Simulation summary

Within r²SCAN-D4/SMD//B3LYP-D4, aqueous Si-Ge scission with HF as the etching species (Si(OH)F2-GeH3 cluster for SiGe) (3 further explicit waters, etchant at 1 mol/L, associative path) (remark: this method missed its lab check; ωB97M-V's barriers for Ge and SiGe are far above those from measured etch rates) is found to have an overall free-energy barrier ΔG‡ (25 °C, largest climb from the reactants or any earlier minimum) of 65.2 kJ mol⁻¹ and a log₁₀(k_TST/s⁻¹) per bond (25 °C, [etchant] = 1 M) of 1.4.

Within r²SCAN on r²SCAN+rVV10 geometries, a surface O atom (bonded to Si, and to V of the adsorbate; 0.3 Å below the adsorbate-free surface's top heavy atom) beside the adsorbed product of the step O-VO(OiPr)2* → O-VHO(OiPr)* + Me2C=O (earlier: VO(OiPr)3 binds at O-H and loses OiPr as iPrOH) on α-cristobalite SiO2(101) surface with 4.9 single silanol groups per nm² (coverage 0.61 per nm²) (remark: the product may have lower forms) is found to have a ground-state Bader charge of O of -1.36 e and an atoms-in-molecules (AIM) charge on O with the core vacancy present and its charge counted of -0.81 e.

Within HSE06-D3(BJ)//r²SCAN+rVV10, the etch step (*Si)2SiF2 + Br(g) → (*Si)SiBrF2 + *Si• (Br• breaking the Si-Si back bond; once the site has reacted with 1 F2) on Si(100)-(2×1):F with one F on each dimer atom (1.18 nm² cell) (remark: not checked against measurements; without the halogen atom's spin-orbit coupling) is found to have a reaction energy ΔE = E(product) − E(separated reactants), most favorable site found of -1.46 eV.

Br_i migration in tungsten carbide (WC) (P-6m2, no. 187) (at rest Br takes a site of C and pushes that atom out, in the fastest direction, within the (001) plane, under 1 bar of Br2, as if the solution stayed dilute and no compound formed) was studied in RPBE + harmonic transition-state theory on rescaled r²SCAN geometries and vibrations (remark: not checked against measurements; the small cell strains the interstitial, raising its energy; the small cell strains the saddle, raising its energy; one saddle of the network is mostly a move of host atoms, with an assumed prefactor; a lower path may have been missed), where its log10 permeability in atoms/(m·s) at 100 °C equals -210.7, its log10 permeability in atoms/(m·s) at 400 °C equals -109.2 and its log10 permeability in atoms/(m·s) at 800 °C equals -62.0.

An O atom (bonded to 2 In, 1 Ga and 1 Zn; 2.55 Å from the defect) at an O vacancy holding one H (charge +1; as H on metal; the missing O was bonded to 2 In, 1 Ga and 1 Zn; nearest metals Ga at 1.7 Å, In at 2.2 Å, In at 2.3 Å, Zn at 2.7 Å and Ga at 3.2 Å) in a-InGaZnO (In:Ga:Zn = 3:1:1) was studied in HSE06 on r²SCAN geometries (remark: such values missed their lab check; a learned potential made the glass; includes a lasting rearrangement of the glass), where its NQCC C_Q for ¹⁷O equals 3.28 MHz.

perovskite-type BaTiO3 in which sodium replaces 1 of the barium atoms and fluorine replaces 1 of the oxygen atoms in 8 formula units (lowest arrangement found, stress-free, space group P1, pseudocubic axes a ≤ b ≤ c, single domain at 0 K and fixed strain) was studied in r²SCAN+rVV10 with PBEsol's Born charges and ε∞ (remark: this method missed its lab check; functionals give different space groups; the cell is polar, so this may be a frozen ferroelectric's response; its force constants are noisier than usual), where its a-axis polarisation induced by a field of 1 MV/cm in the more polarisable sense equals 20.44 μC/cm2 and its stored energy density at 1 MV/cm along a (softer field polarity) equals 5.16 J/cm³.

a Ga dangling bond (backed by three N) with added F near the interface of Si3N4 on the polar faces of Al0.25Ga0.75N (0.6 Å into the Al0.25Ga0.75N from interface 1, the metal face, (0001), of Al0.25Ga0.75N against Si3N4) was studied in HSE06 hybrid DFT (remark: one site in one model; the passivant also bonds to other atoms; this method missed its lab check), where its isotropic hyperfine coupling constant A_iso of the 14N nucleus with the most spin density, charge state +1 equals 17.3 MHz.

2H-MoSe2 (P63/mmc) substitutionally doped with hafnium to 6.7×10²⁰ cm⁻³ (4.17% of the molybdenum sites) (bulk layered crystal, periodic array of neutral dopants, at the undoped r2SCAN+rVV10 lattice, no spin-orbit coupling) was studied in r²SCAN on r²SCAN+rVV10 geometries (remark: the same calculation in HSE06 missed its lab check), where its calculated change in the gap between the host-like VBM and CBM on doping equals -0.060 eV.

Within PBEsol with a finer k-mesh on r²SCAN+rVV10 geometries, a short-circuited ZrB2(0001)/Al0.75Y0.25N(0001)/ZrB2(0001) capacitor with a wurtzite film and Zr-terminated electrodes (8 cation planes thick, ordered alloy with zigzag chains of the rarer cation, AlB2-type ZrB2 strained to fit the film, abrupt single-domain model) (remark: the same calculation in r2SCAN+rVV10 missed its lab check; the electrode is strained by up to 5.6%; carriers spilled into the film in r2SCAN+rVV10, so barriers and fields reflect a pinned band edge, not the interface; includes any change in the interface's bonding) is found to have a change in electron Schottky barrier height on polarization reversal (P away from minus toward the electrode) of -1.89 eV.

Within rev-vdW-DF2, the reaction iPr-amd* → CH3CH(CH3)NC(CH2)NCH(CH3)CH3* + H* on Al/Cu-terminated η2-CuAl(001) (axes b < c < a) (iPr-amd: N,N'-diisopropylacetamidinate) (remark: not checked against measurements) is found to have a ΔE_rxn (species adsorbed separately) of 0.36 eV.

Within rev-vdW-DF2, the reaction AlH(CH3)2* → AlH(CH3)* + CH3* on Al-terminated RuAl(100) precovered with 1.9 tmm per nm² (1.07 nm² cell, tmm: trimethylenemethane) is found to have a transition-state Al–C bond length for the bond being broken of 3.59 angstrom, a ν_imag of the transition state (magnitude, slab frozen) of 83 1/cm and a ZPE(TS) − ZPE(reactant state) of -0.01 eV.

Within r²SCAN+rVV10, platinum incorporated on the molybdenum sublattice (Pt_Mo) in 2H-molybdenum diselenide (remark: this charge state isn't settled) is found to have a Q_Bader(Pt), q = 0 of -0.08 e.

Within r²SCAN with a full core hole, an O atom (neighbours In at 2.11 Å (which has 5 O), In at 2.11 Å (5 O), In at 2.12 Å (5 O); 2.59 Å from the defect) at an O vacancy (charge +2; the missing O was bonded to 4 In; nearest metals In at 2.3 Å, In at 2.5 Å, In at 2.6 Å, Zn at 3.2 Å and In at 3.4 Å) in a-InGaZnO (In:Ga:Zn = 4:2:3) (remark: such values missed their lab check; a learned potential made the glass) is found to have a shift in the O K-edge absorption threshold with respect to the same atom without the defect of 0.01 eV and an O K-edge absorption centroid shift relative to the same atom without the defect of -0.05 eV.

Within DD-RSH-CAM, Au on Al's site in GaAl7N8 (Cm) (an ordered alloy, on the 2a site with 4 N neighbours at a mean 1.90 Å) (remark: a charge may not be stable; a further charge may be stable) is found to have a highest stable defect charge state of 4 e.

The iron-phosphorus pair (Fe_Ga–P_N) in wurtzite gallium(III) nitride (charge -1, spin 2, about Cs symmetry, nucleus: N with 4 Ga at 1.95 to 1.98 Å, 2.79 Å from the atom with the most spin) was studied in r²SCAN on HSE06 geometries, where its CQ(¹⁴N) equals 0.11 MHz and its net spin within the atom's Voronoi cell equals 0.028 electrons.

gaseous Se(NHMe)2 (name: bis(methylamido)selenium) was studied in binary-encounter-Bethe (BEB) theory on Hartree-Fock orbitals with an ωB97M-V threshold (remark: this method missed its lab check), where its total electron-impact ionization cross section at the peak equals 14.1 Å².

Within LAK on r²SCAN geometries, an O atom (bonded to 1 In and 3 Zn; 2.88 Å from the defect) at an O vacancy holding one H (charge -1; as H on metal; the missing O was bonded to 1 Ga and 2 Zn; nearest metals Zn at 1.4 Å, Ga at 1.8 Å, Zn at 2.0 Å, Zn at 3.4 Å and In at 3.6 Å) in a-InGaZnO (In:Ga:Zn = 1:1:4) (remark: such values missed their lab check; a learned potential made the glass; it may ionize in a larger cell; metals trap two of the electrons, and in HSE06 such forms are almost never as stable as charge +1) is found to have a NQCC C_Q for ¹⁷O of -2.33 MHz.

Within ωB97M-V/SMD//B3LYP-D4 with 12 explicit outer waters, [Ir(C3H4N2)(H2O)5]³⁺(aq) (octahedral, singlet, ligand bound by 1 ring N, protonated at ring N; ligand, in any protonation state: pyrazole) is found to have a total charge on the outer waters from IAO population analysis of 0.84 e.

Rh(MeCp) adsorbed on Rh(211) precovered with 5.6 O per nm² (1.07 nm² cell) was studied in RPBE//rev-vdW-DF2 (remark: the same calculation in rev-vdW-DF2 missed its lab check on clean surfaces; the search may have missed a lower arrangement of the layer), where its E_form (ref. Rh(s), CH4(g), H2(g)) equals 6.79 eV.

Within HSE06 hybrid DFT, amorphous indium gallium oxide (3:1 In:Ga) with one O replaced by F (at an O site originally bonded to In at 2.14 Å, In at 2.19 Å, In at 2.28 Å) (remark: a learned potential made the glass; not checked against measurements; one site in one model) is found to have a Fermi level, counted upwards from the conduction band minimum, at which the ion takes two electrons and parts into a neutral O vacancy and a distant ion (charge +1) of 0.97 eV.

Cleavage on the (0001) plane of vanadium aluminum carbide (V2AlC) (P63/mmc, no. 194) (MAX-phase structure, cut between atomic planes 2.15 Å apart, with V outermost on one side and Al on the other) was studied in r²SCAN+rVV10 on r²SCAN geometries (remark: not checked against measurements; r2SCAN probably overstates the clean faces' magnetism), where its relaxed W_sep (1×1 cell, total for the two surfaces) equals 5.44 J m⁻², its sum of the unrelaxed surface energies of the two cleavage faces (γ1 + γ2) equals 5.48 J m⁻² and its rigid-block cohesive strength estimated at the separation of maximum traction in r2SCAN equals 32.6 GPa.

S trapped at a vacancy in nickel (Ni) (Fm-3m, no. 225) (ferromagnetic) was studied in PBEsol on rescaled RPBE geometries (remark: not checked against measurements), where its log10 of the vacancy concentration per host atom required to trap 50% of the S at 100 °C equals -46.7, its log10 of the vacancy concentration per host atom required to trap 50% of the S at 400 °C equals -27.0 and its log10 of the vacancy concentration per host atom required to trap 50% of the S at 800 °C equals -17.8.

Within PBEsol on HSE06 geometries, the calcium-germanium pair (Ca_Ga–Ge_Ga) in β-gallium(III) oxide (charge +1, spin 1/2, on the Ga site with 4 O at a mean 1.84 Å and the Ga site with 6 O at a mean 2.00 Å, about C1 symmetry, nucleus: Ga with 4 O at 1.81 to 1.91 Å, 1.91 Å from the atom with the most spin) is found to have a ⁶⁹Ga quadrupole coupling constant of 28.8 MHz and a net spin within the atom's Voronoi cell of -0.004 electrons.

the aqueous cleavage of the Ta-O bond of TaO(OH)2-OTaO(OH)2 (a cluster model of Ta2O5) by acid hydrolysis with H3O⁺ (4 further explicit waters, etchant at 1 mol/L, hydrolysis) was studied in ωB97M-V/SMD//B3LYP-D4 (remark: this method missed its lab check; the change with temperature is unreliable; the metal has fewer neighbors than in many solids, so may react far more easily than its film; the metal may hold too few waters; ωB97M-V's barriers on metals are below measured ones; forms with a further bridge, which can be much lower, were left out), where its log₁₀(k_TST/s⁻¹) per bond (80 °C, [etchant] = 1 M) equals 3.2 and its log₁₀(k_TST/s⁻¹) per bond (160 °C, [etchant] = 1 M) equals 4.9.

An O atom (bonded to 2 Ga and 1 Zn; 2.74 Å from the defect) at an O vacancy (charge 0; the missing O was bonded to 2 Ga and 1 Zn; nearest metals Ga at 1.4 Å, Ga at 1.7 Å, Zn at 2.3 Å, Ga at 3.1 Å and Ga at 3.1 Å) in amorphous Ga-Zn oxide (Ga:Zn = 2:1) was studied in r2SCAN meta-GGA (remark: such values missed their lab check; a learned potential made the glass), where its NQCC C_Q for ¹⁷O equals 5.90 MHz and its electric field gradient asymmetry parameter equals 0.31.

A C atom (bonded to H and 3 F) of intact adsorbed CHF3 on bare monoclinic ZrO2(-111) (coverage 0.75 per nm²) was studied in r²SCAN on r²SCAN+rVV10 geometries, where its ground-state Bader charge of C equals 1.71 e.

A Zn atom (bonded to 4 O at 1.92 to 1.99 Å) in amorphous oxide of In and Zn in the atomic ratio 2:1 (defect-free, quenched sample 4) was studied in LAK on r²SCAN geometries (remark: such values missed their lab check; a learned potential made the glass), where its C_Q(⁶⁷Zn) equals -8.4 MHz.

Within DD-PBE0, an O vacancy occupied by two H in amorphous In-Ga oxide with In:Ga = 1:5 (Fermi level at the conduction band minimum, against ½O2 and ½H2) (remark: a learned potential made the glass; not checked against measurements) is found to have a site-to-site standard deviation of the formation energy in charge state +2 of 0.48 eV.

Within rev-vdW-DF2 with HSE06 band edges, a nitrogen interstitial defect (N_i) in Al3 In1 P4 (P-43m, no. 215) (an ordered alloy, with the pure elements as reservoirs) (remark: a lower state may be missing; not checked against measurements) is found to have an E_form (EF at midgap) of 1.75 eV and an equilibrium charge state for a mid-gap Fermi level of 0.00 e.

Within ωB97M-V/SMD//B3LYP-D4, the aqueous oxidation of the Si-H bond of Si(SiH3)3-H (a cluster model of silicon) by HOCl (3 further explicit waters, etchant at 1 mol/L, one-step oxidation) (remark: this method missed its lab check) is found to have a Gibbs energy of the transition state relative to the separated reactants (Si-O forms, H-O forms, Si-H breaks, O-Cl breaks and H transfer, 25 °C) of 142.3 kJ/mol.

an isolated Rh adatom at a close-packed step edge of Ag(100) was studied in r²SCAN+rVV10 (remark: the adatom is metastable, as it's lower once it enters or rearranges the surface), where its energy at the lower step edge relative to the terrace equals -0.478 eV.

A phosphorus interstitial defect (P_i) in silicon carbodiimide nitride (Si2CN4) (Aea2, no. 41) was studied in DD-RSH-CAM, where its shortest P–C bond length, q = -3 equals 1.86 angstrom.